Q: What does DFT-PBEsol give for Pd$_8$Sn$_3$ (C2/m, no. 12)?
A: The bulk modulus is 171 GPa.

Q: What does PET-MAD-S 1.6+D3(BJ) (machine-learned potential) give for Li$_3$AgCl$_4$ (R3m, no. 160)?
A: The bulk modulus is 28 GPa.